Computed values

Ag₂SnWO₆ (R3, #146) by HSE -> density 7.327 g/cm³, mean distance to the nearest neighbour 2.032 Å, lattice constant a 5.397 Å, lattice constant c 16.56 Å, mean distance from the Sn site to its 6 nearest neighbours 2.069 Å